Computed values

r2SCAN ΔSCF predicts that a Zr atom (bonded to 6 O at 2.04 to 2.25 Å; 3.4 Å from the defect's centre; 3.1 Å into the orthorhombic Hf0.5Zr0.5O2 from the electrode's outer plane that the polarization points towards) at C on O's site (in the electrode's outer plane that the polarization points towards) in a stack of W(001)/o-Hf$_{0.5}$Zr$_{0.5}$O$_2$/W(001) heterostructure with excess O at an areal density of 6.0 nm⁻² (remark: atoms' shifts narrowly missed their lab check; one small model of the interface; the stack has a lower, rebuilt form; atoms move off their sites; a final state screened by an electron from the metal, up to 1 eV under the poorly screened one; the oxide's binding energies are probably too high) has a ΔBE (Zr 3d, Fermi-referenced solid minus vacuum-referenced ZrF$_4$ gas) of -9.25 eV.